DFT results

## K$_{4}$GaBr$_{5}$ (I4, #79), +1% biaxial strain in the (001) plane
LDA results
volume: 31.7 Å³ per atom